Calculated properties

orthorhombic Mn4Si2Tb (Cmmm) by r²SCAN -> enthalpy of formation -0.4 eV atom⁻¹
tetragonal Al2N4SnZn (I-42m) by HSE06 -> calculated VBM–CBM gap 2.9 eV
hexagonal CoMoP2 (10-10) surface (P63/mmc), non-spin-polarized by r²SCAN -> vacuum work function 5.0 eV
hexagonal BeSiZr (10-12) surface (P63/mmc) by PBEsol -> E_surf 2.2 J m-2